{"compound": "PtSe", "space_group": "P4_2/mmc, No. 131", "method": "r²SCAN", "lowest optical phonon at the zone centre (negative if imaginary) [cm⁻¹]": 92.84}